crystal & symmetry & method & result \\
\hline
cubic Ag$_3$AsS$_4$ (silver thioarsenate) & P$\bar{4}$3n, No. 218 & DFT (r2SCAN) & average net Bader charge per Ag atom 0.47 e; average net Bader charge per As atom 1.16 e; average net Bader charge per S atom -0.64 e \\
tetragonal Al$_2$GeY$_5$ & I4/mcm, No. 140 & DFT (r2SCAN) & average net Bader charge per Y atom 1.32 e; average net Bader charge per Al atom -2.03 e; average net Bader charge per Ge atom -2.38 e \\
cubic Co$_3$NPd & Pm$\bar{3}$m, No. 221 & DFT (r2SCAN) & average net Bader charge per Co atom 0.65 e; average net Bader charge per Pd atom -0.54 e; average net Bader charge per N atom -1.42 e \\
cubic Fe$_2$Mo$_4$N & Fd$\bar{3}$m, No. 227 & DFT (r2SCAN) & average net Bader charge per Mo atom 0.49 e; average net Bader charge per Fe atom -0.18 e; average net Bader charge per N atom -1.58 e \\
pyrochlore iridate Eu$_2$Ir$_2$O$_7$ & - & DFT (r2SCAN) & average net Bader charge per Eu atom 2.01 e; average net Bader charge per Ir atom 1.86 e; average net Bader charge per O atom -1.10 e \\
tetragonal AlRhSc$_2$ & P4/mmm, No. 123 & DFT (r2SCAN) & average net Bader charge per Sc atom 1.47 e; average net Bader charge per Rh atom -1.85 e; average net Bader charge per Al atom -1.08 e \\
monoclinic PrP$_5$ (praseodymium pentaphosphide) & P2$_1$/m, No. 11 & DFT (r2SCAN) & average net Bader charge per Pr atom 1.81 e; average net Bader charge per P atom -0.36 e \\
Rh3Bi2Se2 & C2/m & DFT (r2SCAN) & average net Bader charge per Rh atom -0.21 e; average net Bader charge per Bi atom 0.68 e; average net Bader charge per Se atom -0.36 e \\
rhombohedral Cu$_8$Mg$_3$Zn & R3m, No. 160 & DFT (r2SCAN) & average net Bader charge per Mg atom 1.57 e; average net Bader charge per Cu atom -0.59 e; average net Bader charge per Zn atom 0.03 e \\
tetragonal IrMn$_2$Ni$_9$ & P4/mmm, No. 123 & DFT (r2SCAN) & average net Bader charge per Mn atom 0.68 e; average net Bader charge per Ni atom -0.09 e; average net Bader charge per Ir atom -0.52 e \\
hexagonal Al$_3$MnZr$_2$ & P6$_3$/mmc, No. 194 & DFT (r2SCAN) & average net Bader charge per Zr atom 1.06 e; average net Bader charge per Mn atom -0.94 e; average net Bader charge per Al atom -0.39 e \\
hexagonal Laves phase zirconium dialuminide & - & DFT (r2SCAN) & average net Bader charge per Zr atom 0.96 e; average net Bader charge per Al atom -0.48 e \\